formula & case & method & result \\
\hline
aqueous [CeF5(OH)]³⁻ & octahedral, doublet & ωB97M-V/SMD//B3LYP-D4 with no outer waters & lowest Wiberg bond order from Ce to F 0.51; highest Wiberg bond order from Ce to F 0.52; Wiberg bond order from Ce to hydroxide 0.56 \\
aqueous species CeF4(H2O)2⁻ & distorted octahedral, S = 1/2 & ωB97M-V/SMD//B3LYP-D4 with no outer waters & lowest Wiberg bond order from Ce to F 0.55; highest Wiberg bond order from Ce to F 0.66; lowest Wiberg bond order from Ce to water 0.17; highest Wiberg bond order from Ce to water 0.19 \\